Simulation summary

MS1 gives a film, in (010) orientation, of Zr2O (≈8 Å thick, Zr → Ti substitution at the outermost Zr sites) a net spin moment of 0.45 μB per atom.
r2SCAN predicts that P at the O position (site 2 of 2) in La3BiO6 [R-3] (on 1 of 24 sublattice sites) has a calculated widest DOS gap near the Fermi level EF of 2.172 eV and a calculated ε(lowest unoccupied) − ε(highest occupied) of 0.802 eV.
LDA gives the (100) face of zirconium titanate (ZrTiO4) [P-421m] (11.8 Å thick) (remark: doubtful: it includes the strain energy of another functional's geometry) a specific surface energy of 1.20 J/m^2.
SOGGA gives the (001) surface of SnGe [P21] (15.1 Å film, hydrogen-capped) a CBM depth below vacuum of 4.18 eV.
GLLB-SC predicts that SrCaSeS3 [Aem2] has a hole effective mass mh* harmonically averaged over directions of 0.559 m_e.
PBEsol gives a neutral Zn-site vacancy (next to 6 Ag, 2 Al and 4 Zn) in Ag3Zn4Al2 [C2/m] (relative to the pure elements, supercell of 36 atoms) (remark: doubtful) an energy of formation of 0.33 eV.
HSE06 predicts that YbHBr [P4/nmm] has a bulk modulus B0 of 13 GPa.
HSE06 predicts that MgTi2Pt2CuZn2 [P-4m2] has an electronic DOS in a window of about ±0.4 eV centered on the Fermi energy of 0.422 states/eV per atom.
r²SCAN+D3(BJ) gives Ti at the In position in β-indium(II) selenide [P63/mmc] (on 1 of 16 sublattice sites) a substitutional energy of 0.32 eV.
r²SCAN+rVV10 gives the CsLiPbSe2(010) surface [C2/m] (9.0 Å thick) an ionization energy of 3.71 eV.
HSE06 gives the Ti2PtAl3(010) surface [Cmmm] (12.0 Å thick) a calculated VBM–CBM gap of 0.00 eV.
r2SCAN gives the Hf2Zr7(10-10) surface [P-62m] (14.9 Å thick) an average nearest-neighbor distance of 2.994 Å, a geometric slab thickness excluding atomic radii of 12.55 Å and a minimum nearest-neighbour distance of 2.925 Å.
LDA predicts that the neutral Te self-interstitial in Mo4S4Se3Te [Cm] (supercell of 24 atoms) has a calculated ε(lowest unoccupied) − ε(highest occupied) of 0.000 eV.
mBEEF predicts that a neutral Y-site vacancy (site 2 of 3) in Mg4Y5Ag [P4/mmm] (relative to the pure elements, supercell of 40 atoms) (remark: doubtful: it includes the strain energy of another functional's geometry) has an energy of formation of 1.87 eV.
r2SCAN predicts that a neutral V-on-Al antisite (next to 6 Al, 3 V and 3 W) in V3WAl2C2 [P3m1] (32-atom cell) has an electronic DOS in a window of about ±0.4 eV centered on the Fermi energy of 0.557 states/eV per atom.
optB88-vdW predicts that a neutral Zn-on-Au antisite defect in Ca2Au3Zn6 [P31m] (relative to the pure elements, supercell of 33 atoms) (remark: doubtful: it includes the strain energy of another functional's geometry) has an energy of formation of 0.81 eV.